{"formula": "Ni8Rh4SnSb8Te7", "sg": "P3m1", "case": "no spin", "xc": "r2SCAN", "formation energy [eV atom⁻¹]": -0.32}
{"formula": "Cs2InGaF6", "sg": "P1, No. 1", "xc": "r2SCAN", "rigidity modulus [GPa]": 6, "Young's modulus of elasticity [GPa]": 17}
{"formula": "MgSiSb2", "sg": "I-42d, No. 122", "xc": "HSEsol", "average volume per atom [A^3/atom]": 29.4}
{"formula": "Nb4AlC2", "sg": "Cmcm, No. 63", "xc": "r2SCAN", "crystallographic density D_x [g/cm³]": 7.14, "signed distance to the hull of all other phases (positive above) [meV/atom]": 46, "E_coh per atom [eV atom⁻¹]": 6.91, "density of states at the Fermi energy [per eV per atom]": 0.41}
{"formula": "ScInAl2O6", "sg": "P21/m", "xc": "r2SCAN", "average volume per atom [A^3/atom]": 11.5}
{"formula": "LiNi8Ga3O16", "sg": "Pm, No. 6", "xc": "r²SCAN+U", "crystallographic density D_x [g/cm³]": 5.76, "signed distance to the hull of all other phases (positive above) [meV/atom]": 39, "density of states at the Fermi energy [per eV per atom]": 0.12}
{"formula": "Li2HgGeSe4", "sg": "Pna2_1, No. 33", "xc": "r²SCAN+rVV10", "B_0 [GPa]": 36}
{"formula": "NiGa2(123) surface", "sg": "Immm, No. 71", "case": "NM calculation", "xc": "r2SCAN", "WF [eV]": 4.59}
{"formula": "BeI2", "sg": "Ibam, No. 72", "xc": "HSE06+D3", "computed band gap E_g [eV]": 4.65}
{"formula": "Co3GaGe2", "sg": "P6/mmm, No. 191", "xc": "r2SCAN", "average volume per atom [A^3/atom]": 13.7}
{"formula": "Ti13W2O32", "sg": "C2, No. 5", "xc": "HSE06", "computed fundamental gap including spin–orbit effects [eV]": 2.43}
{"formula": "GePBr", "sg": "Pnma, No. 62", "case": "Ge_{P} defect", "xc": "the study of a defect (r²SCAN+rVV10, along one configuration coordinate)", "defect emission linewidth (FWHM) at room temperature [eV]": 0.41, "Huang–Rhys parameter S of the defect center": 29.2}